RPBE-D3//r²SCAN+rVV10 predicts that SiH4 on clean α-Al2O3(1-102) (not dissociated, surface concentration 0.82E14 cm-2) (remark: not checked against measurements) has an adsorption energy (negative if bound) of -0.62 eV.

RPBE-D3//r²SCAN+rVV10 predicts that N2 on am-SiO2 with a surface Si-CH3 concentration of 4.1×10¹⁴ cm⁻² (not dissociated, surface concentration 0.69E14 cm-2) (remark: not checked against measurements; one small patch, and a learned potential made the glass) has an adsorption energy (negative if bound) of -0.21 eV.

ωB97M-V//r²SCAN+rVV10 gives EtSH adsorbed on Si(100)-(2×1), with one OH and one H on each dimer, and every OH on the same side of the row (not dissociated, surface concentration 0.85E14 cm-2) (remark: not checked against measurements) an adsorption energy (negative if bound) of -0.53 eV.

rev-vdW-DF2//r²SCAN+rVV10 predicts that aniline adsorbed on hydroxylated monoclinic HfO2(-111), with 2.3 terminal OH, 2.3 bridging OH and 2.3 H2O per nm² (not dissociated, surface concentration 0.76E14 cm-2) (remark: not checked against measurements) has an adsorption energy (negative if bound) of -1.13 eV.